Simulation summary

With B2GP-PLYP-D3(BJ)//ωB97X-D3(BJ), we obtain for the gas-phase dissociative electron attachment e⁻ + P(OEt) → P⁻ + OEt (remark: not checked against measurements; a structure keeps a stray imaginary mode) a reaction threshold energy from thermochemistry at 0 K of 2.62 eV.
With r2SCAN on r2SCAN+rVV10 geometries, we obtain for a C atom (bonded to 2 H, O and C; C-O 1.50 Å, C-C 1.50 Å) of intact adsorbed Si(OEt)4 on bare (100)-oriented silicon surface with asymmetric dimers in a primitive (2×2) pattern (adsorbate coverage of 0.85 per nm²) (remark: at best metastable, as a reacted form is lower) a ground-state partial charge on C from Bader analysis of 0.29 e.
With ωB97M-V/SMD//B3LYP-D4, we obtain for the aqueous cleavage of the Si-H bond of Si(OH)-H on an edge of a ten-atom cage cut from silicon and capped with H, as on a (100) face (a cluster model of silicon) by OH⁻ (plus 3 explicit H2O, etchant conc. 1 M, proceeding associatively) (remark: this method missed its lab check) a ΔG(separated reactants → reactant complex) at 25 °C of -20.0 kJ mol⁻¹, a Gibbs free energy of the first transition state (Si-O bond formation) relative to the separated reactants at 25 °C of 45.1 kJ mol⁻¹, a free energy of the adduct intermediate relative to the isolated reactants at 25 °C of 0.7 kJ mol⁻¹, a G_rel of TS2 (Si-H scission, 2 H transfers, T = 25 °C, isolated reactants as zero) of 40.1 kJ mol⁻¹ and a ΔG of the product complex vs. separated reactants (25 °C) of -87.9 kJ mol⁻¹.
With rev-vdW-DF2//PBE0-D3(BJ), we obtain for the gas-phase reaction Ni(tmeda)Cl2 → Ni(CH3N(CH2)CH2CH2N(CH3)CH3)Cl + HCl (tmeda: tetramethylethylenediamine) (remark: the same calculation in ωB97M-V missed its lab check on main-group barriers; the saddle lies below the separated products; a bond opens before this saddle, over an unknown barrier) a ΔH‡(298 K), single step of 155.5 kJ mol⁻¹.
With r2SCAN, we obtain for Y,Gd-codoped polar orthorhombic (Pca2_1) Hf₀.₅Zr₀.₅O₂ with Y on 3.12% and Gd on 3.12% of the cation sites and compensating vacancies on 1.56% of the O sites (no applied stress, one SQS realization with cell contents Hf₁₅Zr₁₅YGdO₆₃) (remark: not checked against measurements) a Hill-averaged bulk modulus of 206 GPa and a Hill shear modulus, G_H of 102 GPa.
With r2SCAN, we obtain for a complex of interstitial H and interstitial H (Hᵢ–Hᵢ) in ZB InP (most stable configuration of each charge state) an algebraically smallest eigenvalue of P_ij, the elastic dipole tensor, in the 0 charge state (positive if the crystal expands) of 1.9 eV, a second-largest principal component of the elastic dipole tensor for charge state 0 (positive if the defect expands the lattice) of 2.7 eV and a highest principal component of the elastic dipole tensor, P_max (charge state 0, positive for expansion of the host) of 2.7 eV.
With rev-vdW-DF2, we obtain for the surface reaction MoCl* + H* = Mo* + HCl* on the (111) facet of Mo (remark: this method missed its lab check; freeing the products takes more than this barrier; the saddle is mainly another motion than the bond's breaking; a reactant or product has no intact minimum) a ΔE‡ from the separately adsorbed reactants of 2.54 eV.
Calculations on the reaction Ta(NH2)F4* → Ta(NH2)F3* + F* on N-terminated ε-TaN(10-11) with RPBE//rev-vdW-DF2 (remark: this method puts whole depositions too far uphill) yield a reaction energy with each species adsorbed separately of -0.99 eV.
Calculations on the second transition state in the aqueous cleavage of the Si-O bond of Si(OSiH3)F2-OSiH3 (a cluster model of SiO2) by acid hydrolysis with H3O⁺ (3 further explicit waters, etchant at 1 mol/L, associative path; at this point: H transfer) with ωB97M-V/SMD//B3LYP-D4 yield a Wiberg bond index of the Si–O bond to the leaving group of 0.49, a partial charge on the central Si from IAO population analysis of 2.00 e and an IAO partial charge of the leaving oxygen atom of -0.91 e.
Calculations on an O atom (bonded to 3 Ga; 2.71 Å from the defect) at an O vacancy holding one H (charge -1; as H on metal; the missing O was bonded to 2 Ga and 1 Zn; nearest metals Zn at 1.2 Å, Ga at 1.8 Å, Ga at 2.2 Å, Zn at 3.1 Å and Zn at 3.6 Å) in a-InGaZnO (In:Ga:Zn = 1:3:2) with r2SCAN (remark: such values missed their lab check; a learned potential made the glass; metals trap two of the electrons, and in HSE06 such forms are almost never as stable as charge +1; includes a lasting rearrangement of the glass) yield a ¹⁷O quadrupolar coupling constant C_Q of 5.61 MHz and an asymmetry parameter of the nuclear quadrupole interaction of 0.33.
With LC-ωPBE-D3(BJ)/SMD//B3LYP-D4 with no outer waters, we obtain for the aqueous conversion of [NbO(C2H4NO2)(OH)3]⁻ (distorted octahedral, singlet, ligand bound by 1 amine N and 1 carboxyl O) to [NbO2(C2H4NO2)(OH)]⁻ (trigonal bipyramidal, singlet, ligand bound by 1 amine N and 1 carboxyl O) (balanced by liquid water; ligand, in any protonation state: glycinate) (remark: not checked against measurements) a Gibbs energy change under standard-state conditions at 25 °C of 12.4 kJ mol⁻¹.
With PBEsol, we obtain for a rutile cell of 8 TiO₂ formula units with 2 Ti replaced with Al and 1 O atom removed ((101) epilayer commensurately strained on MoO₂, most stable atomic arrangement identified, sp. gr. P1, crystallographic axes of ideal rutile) (remark: the same calculation in r2SCAN+rVV10 missed its lab check; the cell is polar, so this may be a frozen ferroelectric's response; r2SCAN+rVV10 missed a lab check of how strain shifts anatase's soft mode; undoped rutile TiO2 comes out much too soft) a frequency of the a-polarised soft phonon of 94 cm-1, a soft phonon frequency for polarization along b of 94 cm-1, a c-axis soft-mode frequency of 94 cm-1, a soft-mode fraction of the ionic dielectric constant along a of 0.15, a Δε_soft/ε_ion along b of 0.18 and a relative contribution of the soft mode to the lattice dielectric constant along c of 0.12.